Computed values

Task: estimate the HSE06 result for Mg2Rh4SiSn3Y2 [Cm, #8].
Answer: calculated bandgap 0.0 eV

Q: What does r2SCAN give for CHfSZr [R3m, #160]?
A: The calculated bandgap is 0.0 eV.

Task: estimate the PBEsol result for a S3Zr2(11-20) slab [R-3, #148] (slab thickness = 9.2 Å).
Answer: calculated bandgap 0.0 eV

Q: What does HSE06 give for an AgInTi(100) slab [C2/m, #12] (slab thickness = 14.3 Å)?
A: The calculated bandgap is 0.0 eV.

Q: What does HSE06@PBE give for KO3Br [R3m]?
A: The calculated bandgap is 5.0 eV.

Q: What does HSE06 give for an Al3Zr5(101) slab [I4/mcm, #140] (slab thickness = 9.6 Å)?
A: The calculated bandgap is 0.0 eV.

Task: estimate the HSE06 result for the (110) surface of Zr5Ru4Cu [P4/mmm] (4.6 Å film).
Answer: calculated bandgap 0.0 eV

Q: What does optB88-vdW give for Ba3CaSn4Zn4 [C2/m, #12]?
A: The calculated bandgap is 0.0 eV.

Task: estimate the HSE06 result for Ca6Sn2O [Fm-3m].
Answer: calculated bandgap 0.7 eV

Q: What does HSEsol give for a Ni3Ta2Zn(10-10) slab [P63/mmc, #194] (slab thickness = 8.4 Å)?
A: The calculated bandgap is 0.0 eV.

Task: estimate the rVV10 result for a sheet of Hf2TaS4Se2 [C2/m] (1 layer).
Answer: calculated bandgap 0.0 eV

Q: What does HISS give for a La2MgMnO6(11-20) slab [R-3, #148] (slab thickness = 11.0 Å)?
A: The calculated bandgap is 3.8 eV.